Computed values

According to PBE, Cd2AsBr (No. 156) (remark: without LO-TO splitting) has a highest Γ-point phonon frequency of 197 1/cm.